First-principles data

crystal & symmetry & system & method & volume per atom [Å^3/atom] \\
\hline
AlGaAsSb & R3m, No. 160 & (0001) biaxial strain, ε = -1% & PET-MAD-S 1.6+D3(BJ) (machine-learned potential) & 25.0 \\
Al$_{2}$LuYO$_{6}$ & P-3m1, No. 164 & - & PBE & 11.7 \\